First-principles data

HISS gives substitutional N on the O site near the interface of SiO2 on the polar faces of Al0.25Ga0.75N (a-SiO2/Al0.25Ga0.75N(000-1) N-face, interface 2, 5.5 Å into the a-SiO2, site bonded to 2 Si) (remark: one site in one model; shallow levels aren't counted; a more oxidized form may be more stable; its depth differs with its charge) a lowest-energy charge state with the Fermi level at the Al0.25Ga0.75N valence band edge of 3 e and an equilibrium charge state with EF at the conduction band edge of Al0.25Ga0.75N of -1 e.
DD-PBE0 on HSE06 geometries predicts that Ga on Zr's site next to Ta on Zr's site in monoclinic ZrO2 [P21/c] (charge -1, spin 1/2, about C1 symmetry, nucleus: Zr with 7 O at 2.06 to 2.33 Å, 3.27 Å from the atom with the most spin) has a site spin magnetisation (Voronoi-cell integration) of 0.062 electrons.
a collision-limit estimate on CCSD(T)//PBE0-D3(BJ) gives the gas-phase reaction AlMe2(O2CH) → AlMe2 + O2CH (remark: not checked against measurements; a large T1 diagnostic; the program warned about an electronic state) a log10 of an upper bound on the high-pressure rate constant in s⁻¹ at 200 °C of -45.7, a log10 of an upper bound on the high-pressure rate constant in s⁻¹ at 300 °C of -34.4 and a log10 of an upper bound on the high-pressure rate constant in s⁻¹ at 400 °C of -26.4.
PBEsol ΔSCF on r2SCAN geometries predicts that scandium at the aluminum position neighboring sulfur at the nitrogen position (Sc_Al–S_N) in 2H-AlN (charge +1, atom: Al with 3 N at 1.85 to 1.86 Å and 1 S at 2.20 Å, 2.2 Å from the defect) (remark: such values missed their lab check, which had only other elements) has an Al 2p binding energy shift with respect to the pristine bulk of 0.60 eV.
HSE06 on r2SCAN geometries predicts that a Ga atom (bonded to 4 O; to 5 O without the defect; 2.83 Å from the defect) at an O vacancy with one H 3.9 Å away (charge -1; as H on metal; the missing O was bonded to 3 Ga; the metals nearest to the vacant site are Ga at 1.3 Å, Ga at 1.5 Å, Zn at 1.8 Å, Zn at 3.2 Å and Zn at 3.3 Å) in amorphous Ga-Zn-O with Ga:Zn = 1:1 (remark: such values missed their lab check; a learned potential made the glass; metals trap two of the electrons) has a ⁷¹Ga C_Q of 13.0 MHz.
DD-PBE0 on HSE06 geometries predicts that Al on Si's site next to Si on Hf's site in HfSiO4 [I41/amd] (charge -2, spin 1/2, about C1 symmetry, nucleus: O with 1 Si at 1.59 Å and 1 Hf at 2.07 Å, 2.75 Å from the atom with the most spin) has a ¹⁷O Fermi contact term of -53.5 MHz, a uniaxial hyperfine constant b of the oxygen-17 nucleus (A∥ = a + 2b) of -4.46 MHz, a ¹⁷O NQCC of -2.71 MHz and a site spin magnetisation (Voronoi-cell integration) of 0.048 electrons.
DD-r2SCAN predicts that sulfur at the phosphorus position neighboring carbon at the phosphorus position (S_P–C_P) in zinc-blende InP (lowest formation energy configuration for each q) has a minimum principal component of the elastic dipole tensor for q = 0 (positive = expansive) of -9.4 eV, a median of the three elastic dipole tensor eigenvalues for the defect with charge 0 (positive when the crystal tends to expand) of -9.4 eV and a largest principal value of the elastic dipole tensor in charge state 0 (positive for lattice expansion) of -8.5 eV.
HSE06 on r2SCAN geometries gives an In atom (bonded to 5 O; 3.01 Å from the defect) at an O vacancy with one H 2.3 Å away (charge -1; as H on metal; the missing O was bonded to 3 In and 1 Ga; the metals nearest to the vacant site are In at 1.9 Å, In at 1.9 Å, Ga at 2.1 Å, In at 2.6 Å and Ga at 3.6 Å) in non-crystalline InGaZnO4 (remark: such values missed their lab check, which had only other elements; a learned potential made the glass; it may ionize in a larger cell; metals trap two of the electrons, and in HSE06 such forms are almost never as stable as charge +1) a C_Q(¹¹⁵In) of -192 MHz.
r2SCAN+rVV10 gives the etch reaction ZnF2(s) + Hacnac(g) → ZnF(acnac)(g) + HF(g) (acnac = 4-iminopent-2-en-2-olate) of bulk ZnF2 [P42/mnm] an overall reaction energy, normalized per atom removed of 2.24 eV.
r2SCAN+rVV10 predicts that a surface Co atom (bonded to 9 Co, and to N of the adsorbate; 0.2 Å above the adsorbate-free surface's top heavy atom) beside intact adsorbed N2 on pristine Co(0001) (at a coverage of 1.19/nm²) has a smallest bond length d(Co–Co) of 2.49 Å, a longest Co–Co bond length of 2.54 Å and a Co–N(ads) bond length of 1.84 Å.
HSE06-D3//r2SCAN+rVV10 predicts that ZnEt2 adsorbed on a free monolayer of MoSe2 (associative (non-dissociative) adsorption at 0.66 nm⁻²) (remark: not checked against measurements) has a binding energy to the surface (negative if bound) of -0.76 eV.
PBEsol on HSE06 geometries gives cobalt at the silicon position (Co_Si) in zinc-blende SiGe [F-43m, #216] (an ordered alloy, charge -1, spin 1, about Cs symmetry, nucleus: Si with 4 Ge at 2.39 to 2.41 Å, 3.96 Å from the atom with the most spin) a site spin magnetisation (Voronoi-cell integration) of 0.021 electrons.